Crystal, Symmetry, System, Method, Remark, Result
H-passivated Ge(001)-(2×1), -, "neutral P atom on Ge's site, slab model with a 1.28 nm² lateral cell", r2SCAN+rVV10, this method missed its lab check, "segregation energy to the first (top) atomic layer from the 9th (negative = energetically favored) -0.21 eV; energy of the atom in the second layer relative to the ninth layer -0.22 eV; E(layer 3, between dimer rows) − E(layer 9) 0.10 eV; layer-9-to-layer-3 segregation energy, beneath-dimer-row position, negative values favour segregation -0.27 eV; E(layer 4, between dimer rows) − E(layer 9) 0.05 eV; energy of the atom in the fourth layer under a dimer row relative to the ninth layer -0.16 eV"
a-InGaZnO (In:Ga:Zn = 1:3:2), -, "O atom (bonded to 1 In, 2 Ga and 1 Zn; 2.70 Å from the defect) at an O vacancy holding one H (charge -1; as H on metal; the missing O was bonded to 1 In and 3 Ga; nearest metals Ga at 1.8 Å, Ga at 2.2 Å, In at 2.2 Å, Ga at 2.4 Å and Ga at 3.0 Å)", LAK on r2SCAN geometries, "such values missed their lab check; a learned potential made the glass; metals trap two of the electrons, and in HSE06 such forms are almost never as stable as charge +1; includes a lasting rearrangement of the glass", ¹⁷O NMR quadrupolar coupling parameter C_Q 1.80 MHz
"dissociative (e,2e) ionization of gas-phase BH2(CF3) to CF3⁺ and neutral BH2", -, -, r2SCAN-D4//ωB97X-D3(BJ), not checked against measurements, thermodynamic threshold energy at 0 K 13.20 eV
gas-phase reaction ZnMe(dmae) → ZnMe + dmae, -, dmae: 2-dimethylaminoethoxo, a collision-limit estimate on CCSD(T)//PBE0-D3(BJ), not checked against measurements, common logarithm of an upper bound on the high-pressure-limit rate constant in s⁻¹ at 200 °C -29.8; common logarithm of an upper bound on the high-pressure-limit rate constant in s⁻¹ at 300 °C -21.2; common logarithm of an upper bound on the high-pressure-limit rate constant in s⁻¹ at 400 °C -15.2
the Rh adatom on Al/Rh-terminated CsCl-type RhAl(211), -, ideal cut, RPBE, not checked against measurements; this ideal face wouldn't be stable in equilibrium, "effective formation energy (stoichiometric bulk reference, 300 °C) 0.97 eV"
K2SnBi, Pbcm, "DFT-r2SCAN optimised structure, c_0 < a_0 < b_0", r2SCAN + SOC, "without dispersion, so weakly bound layers or chains may lie too far apart", a-axis ρ₀λ figure of merit in the constant-mean-free-path approximation 737 ×10⁻¹⁶ Ω m²; ρλ along the b axis at constant λ 565 ×10⁻¹⁶ Ω m²; ρ₀λ product along c (constant mean free path approximation) 38.9 ×10⁻¹⁶ Ω m²; resistivity-mean free path product ρλ in the constant-λ approximation (from the orientationally averaged conductivity) 104 ×10⁻¹⁶ Ω m²
"hydroxylated hexagonal La2O3(0001), with 10.0 OH per nm²", -, "reaction O-Hf(C5H5)(NMe2)2* + H2O → O-Hf(C5H5)(NMe2)(OH)* + HNMe2 (co-reactant's ligand exchange; following O-H* + HfCp(NMe2)3 → O-Hf(C5H5)(NMe2)2* + HNMe2; the grafted Hf is bonded to one O and one OH of the surface), 1.20 nm² cell", ωB97M-V//r2SCAN+rVV10, not checked against measurements; includes a rearrangement after desorption; other bonds change too, desorption energy of the gaseous product -0.74 eV
aqueous Si–N bond cleavage by HF2⁻ at a SiF-NH corner site of the Si4(NH)6 cage model of silicon nitride (other corners H-terminated), -, "3 additional explicit water molecules, 1 M etchant, associative mechanism", ωB97M-V/SMD//B3LYP-D4, this method missed its lab check; ωB97M-V's Si-N barriers are far below those from measured etch rates, "ΔG‡ at 25 °C (maximum rise in G from the reactants or any prior minimum) 36.0 kJ mol⁻¹; log10 of the per-bond transition state theory rate in s⁻¹ at 25 °C in 1 M etchant 6.5; log10 of the bimolecular Eyring rate constant per bond (L mol⁻¹ s⁻¹, 25 °C, dilute limit) 6.5"